formula, symmetry, theory, result
La2Ir4GaAs3, "P-4m2, tetragonal", r2SCAN, C_abs/V of a small sphere in water (400–700 nm) 14 μm²/μm³; C_abs/V of a small sphere in water (700–1350 nm) 6.4 μm²/μm³
Ti6CrCo5, "Cmmm, orthorhombic", r2SCAN, Cr magnetic moment 0.17 Bohr magnetons
RbLaBe2F8, R-3, HSE06, theoretical energy gap 8.87 eV
Pb2PdCl6, "P2_1/c, monoclinic", r²SCAN+rVV10, lead 6s occupation number per atom 2.0; occupied Pb 6s band centre relative to the VBM -6.56 eV; lead 6p occupation number per atom 1.2; palladium 4d occupation number per atom 8.8; occupied Pd 4d band centre relative to the VBM -1.89 eV; chlorine 3p occupation number per atom 5.4
Y2CrTcSi2C, Cm, r2SCAN, plasma frequency 2.07 eV; RMS Fermi velocity 2.27 ×10⁵ m/s; electrical resistivity times electron MFP 28.5 ×10⁻¹⁶ Ω m²; minimum plasma energy ħω_p 1.25 eV; maximum plasma frequency 3.09 eV; product of resistivity and electron mean free path along the most favourable axis 13.5 ×10⁻¹⁶ Ω m²
CsPdPaSe3, "P2_1/m, monoclinic", r²SCAN+rVV10, avg. Bader charge (Cs) 0.79 e; avg. Bader charge (Pd) -0.12 e; avg. Bader charge (Pa) 2.07 e; avg. Bader charge (Se) -0.91 e
Hf9W4As, "P6_3/mmc, hexagonal", r2SCAN, W–W nearest-neighbor distance 2.72 angstrom; nearest-neighbour bond length d(Hf–As) 2.73 angstrom; nearest-neighbour bond length d(Hf–W) 2.88 angstrom
SnVS3, Pnma, r²SCAN+rVV10, V_zz at the Sn nucleus 7.26 ×10²¹ V/m²; EFG asymmetry (Sn) 0.93; V_zz at the V nucleus 2.43 ×10²¹ V/m²; EFG asymmetry (V) 0.29; V quadrupolar coupling magnitude 3.06 MHz; highest V NQR frequency 0.650 MHz
PdCrO4, "C2/c, monoclinic", r2SCAN, palladium 4d occupation number per atom 8.3; occupied Pd 4d band centre relative to the VBM -1.90 eV; chromium 3d occupation number per atom 3.9; occupied Cr 3d band centre relative to the VBM -4.55 eV; oxygen 2p occupation number per atom 4.7; occupied O 2p band centre relative to the VBM -3.61 eV
Y4Ga3Sn, Pmm2, r2SCAN, V_zz at the Sn nucleus -10.0 ×10²¹ V/m²; EFG asymmetry (Sn) 0.18
Pb2Mn2O5, "Pnma, orthorhombic", r²SCAN+U, oxygen 2p occupation number per atom 5.0; occupied O 2p band centre relative to the VBM -3.27 eV
ErMgPd, "P-62m, hexagonal", r2SCAN, mean atoms-in-molecules (AIM) basin volume for Er 18.1 Å^3; mean atoms-in-molecules (AIM) basin volume for Mg 7.6 Å^3; mean atoms-in-molecules (AIM) basin volume for Pd 37.3 Å^3
Np2BrF6, "C2/m, monoclinic", HSE06, theoretical energy gap 0.26 eV
Rb6KO4, P63mc, r²SCAN+rVV10, electronic density of states at the Fermi level N(E_F) 0.89 per eV per atom
ScAgSn, "P6_3mc, hexagonal", r2SCAN, reflectance (λ = 450 nm) 48 %; reflectance (λ = 550 nm) 51 %; reflectance (λ = 633 nm) 58 %; reflectance (λ = 650 nm) 58 %
Ba3Y2NpO9, "Immm, orthorhombic", r²SCAN+U, neptunium 5f occupation number per atom 3.6; occupied Np 5f band centre relative to the VBM -1.96 eV; oxygen 2p occupation number per atom 4.9; occupied O 2p band centre relative to the VBM -2.05 eV
AcGaZrO5, C2/c, r2SCAN, r2SCAN E_g w/o SOC 4.58 eV
V2Pd5Pt4, "P2/m, monoclinic", r2SCAN, plasma frequency 3.19 eV; RMS Fermi velocity 2.58 ×10⁵ m/s; electrical resistivity times electron MFP 14.5 ×10⁻¹⁶ Ω m²; minimum plasma energy ħω_p 2.21 eV; maximum plasma frequency 4.29 eV; product of resistivity and electron mean free path along the most favourable axis 9.37 ×10⁻¹⁶ Ω m²
TlCaCeBr6, P-31c, r²SCAN+U, nearest-neighbour bond length d(Ca–Br) 2.90 angstrom; nearest-neighbour bond length d(Ce–Br) 2.93 angstrom; nearest-neighbour bond length d(Tl–Br) 3.34 angstrom
KPuSn2F8, P-1, r²SCAN+U, net spin moment 0.42 μ_B/atom
Fe2Co3Ge, "P-3m1, trigonal", r2SCAN, plasma frequency 5.78 eV; RMS Fermi velocity 9.53 ×10⁵ m/s; electrical resistivity times electron MFP 14.8 ×10⁻¹⁶ Ω m²; minimum plasma energy ħω_p 5.71 eV; maximum plasma frequency 5.81 eV; product of resistivity and electron mean free path along the most favourable axis 14.4 ×10⁻¹⁶ Ω m²
Mg8PdSn2, "Immm, orthorhombic", r2SCAN, real part ε_1 of the complex permittivity for 633 nm light -12; dielectric loss factor ε″ at 633 nm wavelength 40
EuZnSn, "Pnma, orthorhombic", r2SCAN, mean atoms-in-molecules (AIM) basin volume for Eu 21.6 Å^3; mean atoms-in-molecules (AIM) basin volume for Zn 19.9 Å^3; mean atoms-in-molecules (AIM) basin volume for Sn 32.9 Å^3
Zn4BeS5, "I-4m2, tetragonal", r2SCAN, zinc 3d occupation number per atom 10; occupied Zn 3d band centre relative to the VBM -6.17 eV; sulfur 3p occupation number per atom 5.1; occupied S 3p band centre relative to the VBM -2.71 eV